First-principles data

[HSE06 on r2SCAN geometries] H-terminated Si(110) (one H per surface Si) after addition of 4.8 HCl per nm², recoil ejection of Cl from the surface, outermost Cl atom with 1 Cl-Si bond to the surface, recoil along the outward surface normal, 1.25 nm² cell, 0 K (remark: the same calculation in r2SCAN missed its lab check on differences between elements' cohesive energies): frozen-atom removal energy (to take neutral Cl far away with every atom frozen) = 4.48 eV
[r2SCAN on HSE06 geometries] beta-Ga₂O₃ in C2/m, Li substitutional on Ga, charge -1, spin 1/2, on the Ga site with 4 O at a mean 1.84 Å, about Cs symmetry, nucleus: O with 2 Ga at 1.78 to 1.84 Å and 1 Li at 1.83 Å, 2.94 Å from the atom with the most spin, mean of 2 alike: quadrupole coupling eQVzz/h of ¹⁷O = -5.40 MHz, net spin on the atom (in its Voronoi cell) = 0.050 electrons
[r2SCAN] one helium atom introduced into the amorphous Ru₅₀Ta₅₀ structure, ensemble mean over cells, highest-energy saddle on the easiest percolating route (remark: a learned potential made the glass): distance from He to the nearest host atom = 1.93 Å, coordination number of He = 3.7
[HSE06] an O vacancy near the interface of orthorhombic HfO2(100) on amorphous SiO2, 1.8 Å into the orthorhombic HfO2 from interface 1, total charge 0, reaction: the O vacancy + H2 → 2 H on its cations (remark: one path at one site in one model; an end point may not be fully relaxed; more than one step, with one saddle converged; not checked against measurements): forward barrier = 0.48 eV